DFT results

C30H12O4 (space group P-1) was studied in rVV10 (remark: doubtful), where its electron effective mass m* equals 3.04 m_0.

Within DFT-r2SCAN, BaAg2TiSSe3 (space group Cm) is found to have a density of 5.255 g/cc, an average distance from each atom to its closest neighbor of 2.530 Å, a cell parameter a of 8.461 Å, a b-axis lattice constant of 10.06 Å, a unit cell dimension c of 6.483 Å and a conventional unit cell angle β of 129.9 °.